Calculated properties

Formula; Space group; Functional; Result
Ag2TcO2F4; #12; HSE06; calculated minimum direct energy gap 2.12 eV
manganese tantalum niobium oxide (MnTaNbO6); #102; HSE06; "calculated minimum direct energy gap 2.75 eV; calculated E_gap with SO coupling 2.73 eV"